At the r2SCAN+rVV10 level, Sc4As3Te (Cmmm) shows a calculated bandgap energy of 0.00 eV. At the r2SCAN level, strontium calcium oxide (SrCa<sub>5</sub>O<sub>6</sub>) (P-3m1, #164) shows a mass density of 3.72 g/cc, a decomposition energy (negative if stable) of 16 meV atom⁻¹ and an atomization energy per atom of 5.60 eV atom⁻¹. At the G0W0@r2SCAN level, ordered Mg<sub>0.5</sub>Cd<sub>0.5</sub>Te (P-4m2, #115) shows a quasi-particle gap from single-shot GW of 2.79 eV. According to r2SCAN+rVV10, intermetallic CaNi<sub>2</sub>Zn<sub>3</sub> (P6/mmm, #191) has an average surface energy of the equilibrium crystal shape of 1.505 J m⁻², a relative area of the most exposed facet family in the Wulff construction of 40 %, a flatness of the Wulff polyhedron of 1, a particle elongation (Gibbs–Wulff construction) of 1.23, a particle sphericity from the Wulff construction of 0.96 and a formation energy of a 5 nm nanoparticle of -0.103 eV atom⁻¹. According to RPBE, the (102) surface of Cu3SbSe4 (I-42m) has a RPBE adsorption energy of H of -0.17 eV, an E<sub>ads</sub> of OOH (RPBE) of 4.127 eV and a RPBE adsorption energy of H relative to that of OOH of -4.30 eV. According to HSE06, as a correction to r2SCAN+rVV10, a (0001)-oriented BiSbTe<sub>3</sub> surface (R3m, #160) has an IP_HSE06 of 4.56 eV and an EA (HSE06, most stable surface) of 4.15 eV. According to r2SCAN, against HSE06's band edges, tin replacing arsenic (Sn<sub>As</sub>) in ordered Ga<sub>0.875</sub>Al<sub>0.125</sub>As (F-43m, #216) has an acceptor ionisation energy (E<sub>A</sub> − E<sub>V</sub>) of 0.30 eV and a depth ΔE of the deepest defect level from the closer of E<sub>c</sub> and E<sub>v</sub> of 0.30 eV. At the HSE06 level, perovskite LaLuO<sub>3</sub> shows a static relative permittivity of 32.2. In experiments on LaLuO3 (Pnma), the static permittivity is 22 (perovskite, single crystal).